compound & symmetry & method & formation energy of a compound per Hg atom by the RPA [eV] \\
\hline
HgY & Pm-3m, no. 221 & derived from the RPA on formation and cohesion (on PBEsol's orbitals) & -1.26 \\